Calculated properties

[PBE] GaScAlN3 (space group I4mm): energy of formation = -1.0 eV/atom
[PBE] TiNiIn (space group Amm2) (remark: doubtful: it includes the strain energy of another functional's geometry): energy of formation = -0.1 eV/atom